Mn6Fe in R-3 by r2SCAN -> density ρ 6.63 g cm⁻³, energy relative to competing phases 70 meV/atom, cohesive energy (E_coh) 3.36 eV atom⁻¹, Fermi-level density of states 0.76 per eV per atom